Calculated properties

Formula, Case, Functional, Remark, "ΔE_ads, reactive, from the gas phase (exothermic < 0) [eV]"
"SiH2 on the Si(100)-(2×1):H surface, one H on every dimer atom", "coverage 0.85 per nm², reacted: its Si on 2 Si, inserted into a surface bond, and in the surface 1 Si-Si bond opened", ωB97M-V//r²SCAN+rVV10, not checked against measurements; other products may be lower, -2.94
"ZnEt2 adsorbed on fluorinated rutile TiO2(110), with 5.2 terminal F and 5.2 bridging F per nm²", "coverage 0.87 per nm², reacted: its Zn on 2 F and 1 O, rearranged, and in the adsorbate 1 Zn-C bond opened and 1 Zn-H and 1 C-C bonds formed", HSE06-D3//r²SCAN+rVV10, "not checked against measurements; depends on the slab's thickness; the surface is metastable, as it has a lower form; other products may be lower", -2.38
"hexafluorobutadiene adsorbed on fluorinated monoclinic HfO2(001), with 7.6 bridging F per nm²", "coverage 0.95 per nm², reacted: split into C4F5 (on Hf and O) and F (on Hf), 1 C-F bond opened", RPBE-D3//r²SCAN+rVV10, "not checked against measurements; one of several forms of this termination; the surface is metastable, as it has a lower form; other products may be lower", -1.39
"adsorbed CO2 on CH3-terminated amorphous SiO2, with 4.1 CH3 per nm² bonded to surface Si", "coverage 0.69 per nm², reacted: C2H3O2 (with CH3 from the surface, on Si)", r²SCAN+rVV10, "not checked against measurements; one small patch, and a learned potential made the glass; other products may be lower", -0.82
SF4 adsorbed on the hydrogen-terminated Si0.5Ge0.5(100) surface with a (2×1) dimer reconstruction and a single H on each dimer atom, "coverage 0.82 per nm², reacted: split into SF3 (on Ge) and F (on Si), 1 S-F bond opened", HSE06-D3//r²SCAN+rVV10, not checked against measurements; one random arrangement of the alloy; other products may be lower, -1.76
CF adsorbed on Ru(0001)-(2×2)-O with 0.25 ML O in hcp hollows, "coverage 0.99 per nm², reacted: split into CO (with O from the surface, on Ru) and F (on Ru), 1 C-F bond opened", RPBE, not checked against measurements; other products may be lower, -5.13
"N2O on O-capped TiN(111), one full O layer on the next layer's N sites", "coverage 1.08 per nm², reacted: split into N2 (unbound) and O (on Ti), 1 N-O bond opened", rev-vdW-DF2, not checked against measurements; an idealized termination; other products may be lower, -2.76
WCl6 on clean Ir(111), "coverage 0.98 per nm², reacted: split into WCl5 (on Ir) and Cl (on Ir), 1 W-Cl bond opened", vdW-DF2, the same calculation in r2SCAN+rVV10 missed its lab check; other products may be lower, -1.92
hydroxylated α-Al2O3(0001) (15.3 bridging OH per nm²) with adsorbed MoCl5, "coverage 0.73 per nm², reacted: MoOHCl5 (with OH from the surface, unbound)", RPBE-D3//r²SCAN+rVV10, not checked against measurements; other products may be lower, -1.24